Computed values

PBEsol predicts that Ag₂CuSn (100) (space group Pmn2₁, No. 31) (4.6-Å-thick slab) has a near-Fermi-level density of states (DOS, window half-width ≈ 0.2 eV) of 0.489 states/eV per atom. PBE gives the (010) surface of Hf2Zr3N5 (space group Immm) (4.5 Å film) a work function Φ of 2.55 eV. LDA gives a 2D form of SeTeW (space group Imm2, No. 44) (1-layer slab) an ionization potential of 5.12 eV. r2SCAN predicts that Bi substituting for Co in CoNi₂S₄ (space group Fddd, No. 70) (1 of 4 replaced) has a substitution energy E_sub of 2.60 eV. HSE06 predicts that I substituting for Se (site 1 of 3) in GaIn₃Se₃Te (space group P3m1, No. 156) (1 of 12 replaced) has a calculated widest band gap in the vicinity of the Fermi level of 0.775 eV and a calculated energy gap between occupied and unoccupied states of 0.000 eV. PET-MAD-S 1.6 (machine-learned potential) gives AuPdSn₂ (11-20) (space group P-3m1, No. 164) (6.4-Å-thick slab) a surface energy σ of 0.88 J/m². PBEsol gives CoMoSi (110) (space group F-43m, No. 216) (3.9-Å-thick slab) a calculated VBM–CBM gap of 0.00 eV. PBEsol+D3(BJ) predicts that a neutral vacant Al site (6-fold site) in Al₂GaInO₆ (space group Cm, No. 8) (30-atom supercell, elemental reference states) (remark: doubtful: it includes the strain energy of another functional's geometry) has a defect formation energy of 12.58 eV. LAK predicts that Sc substituting for Zr in ReSiZr (space group P31m, No. 157) (1 of 9 replaced) has a near-Fermi-level density of states (DOS, window half-width ≈ 0.4 eV) of 0.301 states/eV per atom. PBE+D3 gives a neutral Sb vacancy (site 2 of 6) in Ga2AlSb3 (space group P3m1) (36-atom cell, from the pure elements) (remark: doubtful: it includes the strain energy of another functional's geometry) a defect formation energy of 2.39 eV. PBEsol predicts that the (001) surface of rock-salt HfC (space group Fm-3m) (9.2 Å film) has a surface energy σ of 1.99 J/m². Experiment gives HfC (phase not stated) a mean surface energy of 2.13 J/m² (1723 K, multiphase equilibrium). PBEsol gives WMoSi4 (space group P21/m) a near-Fermi-level density of states (DOS, window half-width ≈ 0.4 eV) of 0.123 states/eV per atom. LDA gives cubic AlAs a shear modulus (VRH average) of 40.98 GPa, a VRH Young's modulus of 103.7 GPa, an elastic stiffness coefficient c11 of 110.6 GPa, an elastic stiffness coefficient c12 of 55.45 GPa, an elastic stiffness coefficient c44 of 53.46 GPa and a Hill-averaged Poisson ratio of 0.266. Experiment gives it a shear modulus of 44 GPa, a Young's modulus of 116 GPa, a C11 of 119.9 GPa (zincblende), a C12 of 57.2 GPa (zinc blende, 300 K), a C44 of 57.2 GPa (zinc blende, 300 K) and a Poisson's ratio of 0.27. PET-OMat-S (machine-learned potential) gives a neutral vacant Rb site in hexagonal perovskite Cl₃NiRb (30-atom supercell, elemental reference states) a defect formation energy of 3.69 eV. LDA predicts that AsIn₃P₂ (11-20) (space group P3m1, No. 156) (8.5-Å-thick slab) (remark: doubtful: it includes the strain energy of another functional's geometry) has a surface energy σ of 0.70 J/m². r2SCAN predicts that Cl substituting for Se in a sheet of Se₂Ta (12.5% Cl doping) (remark: doubtful) has a work function Φ of 5.36 eV. r2SCAN gives NbW (010) (space group Cmmm, No. 65) (6.8-Å-thick slab) a near-Fermi-level density of states (DOS, window half-width ≈ 0.2 eV) of 1.029 states/eV per atom. PW91 predicts that P substituting for C (next to 3 Si and 1 Ti) in C₂SiTi (space group R3m, No. 160) (3.85% P doping) has a calculated widest band gap in the vicinity of the Fermi level of 1.222 eV and a calculated energy gap between occupied and unoccupied states of 0.000 eV. PBEsol predicts that Te substituting for Br in matlockite-type BaBrF (space group P4/nmm, No. 129) (12.5% Te doping) has a cell parameter a of 4.465 angstrom, a lattice constant c of 7.502 angstrom, a mean distance between the dopant and its 9 nearest neighbours of 3.548 angstrom and a change in cell volume per atom of 2.092 %. B3LYP gives MgCd5S6 (space group P31m) (remark: doubtful: it includes the strain energy of another functional's geometry) a mixing enthalpy with respect to P63mc CdS and P63mc MgS of 0.770 meV/atom. r2SCAN predicts that neutral antisite W on the Ta sublattice in MoNbTaW₅ (space group R3m, No. 160) (32-atom supercell, elemental reference states) has a defect formation energy of 0.20 eV. WC predicts that cubic F₂Sr (311) (10.4-Å-thick slab) has an electron affinity χ of 0.77 eV. r2SCAN predicts that rocksalt ClNa (001) (space group Fm-3m, No. 225) (11.2-Å-thick slab) has a mean nearest-neighbour (NN) spacing of 2.779 angstrom and a distance between the top and bottom atomic planes of the slab of 8.505 angstrom. LAK gives the (110) surface of AlSb (space group F-43m) (8.7 Å film) a surface energy σ of 0.66 J/m².